Computed values

| Crystal | Space group | System | Method | Remark | Result |
|---|---|---|---|---|---|
| CoCuSbAs | P3m1 | - | DFT (r2SCAN) | doubtful: it includes the strain energy of another functional's geometry | heat of formation -0.03 eV per atom |
| HfPtS2Se2 | Pm | -3% uniaxial strain parallel to [010] | SevenNet-0+D3(BJ) (machine-learned potential) | - | energy relative to the unstrained structure 4.337 meV per atom; longitudinal stress in uniaxial tension (+) or compression (−) -2.273 GPa |